Calculated properties

La-substituted HfO2 in the tetragonal P42/nmc structure (6.25% of cation sites, filled layer by layer in adjacent planes normal to the polar phase's c axis) with charge-balancing vacancies on 1.56% of the O sublattice, Hf30La2O63 supercell, zero stress
functional: r2SCAN+rVV10
remark: not checked against measurements; the tetragonal cell is distorted, and is tetragonal only on average
calculated band gap Eg (counting any defect levels): 4.68 eV

gaseous SCl⁻, singlet, anion of: sulfur monochloride
functional: ωB97X-D3(BJ)
zero-point energy correction: 0.030 eV
vibrational wavenumber in the harmonic approximation: 476 cm^-1

MoCl2 on Mo(110) with 7.1 preadsorbed Cl atoms per nm², slab area 1.12 × 10⁻¹⁴ cm² per cell
functional: optB88-vdW//rev-vdW-DF2
remark: the same calculation in rev-vdW-DF2 missed its lab check on clean surfaces; the layer rearranges into a higher form than its reference, and a lower one may exist
formation energy relative to Mo(s), HCl(g) and H2(g): -1.15 eV
coverage-induced change in adsorption energy from the clean surface (positive if weaker): 1.95 eV

Ru(0001) with a quarter monolayer of atomic oxygen adsorbed at hcp hollows in a (2×2) arrangement, N atom (bonded to 3 C, and to Ru of the surface) of intact adsorbed NMe3, 0.99 nm⁻² coverage
functional: r2SCAN ΔSCF on r2SCAN+rVV10 geometries
remark: its lab check passed, but had no case like this
N 1s core-level binding energy relative to EF (calibrated against one experimental peak): 399.75 eV

hydroxylated monoclinic ZrO2(-111), with 4.5 bridging OH per nm², surface O atom (bonded to 3 Zr, and to Zr of the adsorbate; 1.0 Å below the adsorbate-free surface's top heavy atom) beside the adsorbed product of the step O-Zr(NMe2)3* + H2O → O-Zr(NMe2)2(OH)* + HNMe2 (earlier: Zr(NMe2)4 binds at O-H and loses NMe2 as HNMe2), coverage 0.75 per nm²
functional: r2SCAN on r2SCAN+rVV10 geometries
remark: the product may have lower forms
ground-state Bader charge of O: -1.36 e
Bader charge of O with the core hole (hole charge included): -0.84 e

Ge(100)-(2×1) with two H per dimer, one on each dimer atom, reaction Ge-H* + SiH3Cl → Ge-SiH2Cl* + H2, 1.28 nm² of surface per supercell
functional: r2SCAN+rVV10
remark: this method missed its lab check on barriers
ΔE‡ (from the adsorbed state): 1.89 eV
transition-state energy relative to the separated reactants: 1.61 eV

surface decomposition of CH3O* to CH3* + O* on the Al termination of Al3Ti(110)
functional: harmonic transition-state theory on r2SCAN+rVV10//rev-vdW-DF2
remark: the same calculation in rev-vdW-DF2 missed its lab check on barriers; may include the slab's own magnetism
log10(kf/s⁻¹) at 200 °C: 5.0
log10(kf/s⁻¹) at 300 °C: 6.5
log10(kf/s⁻¹) at 400 °C: 7.7
log10 of the reverse rate coefficient in s⁻¹ per surface site at 300 °C, for unit coverages of the reacting species: -4.2

Si(100)-(2×1) with two H per dimer, one on each dimer atom, dicarbonyl(methylcyclopentadienyl)(nitrosyl)molybdenum adsorbed, in-plane cell area 1.18 nm², pressure of the gas 10 Pa
functional: transition-state theory on HSE06-D3(BJ)//r2SCAN+rVV10
remark: not checked against measurements
log10(equilibrium coverage) of the molecularly adsorbed species at 250 °C, as a fraction of sites and with reactions neglected: -7.9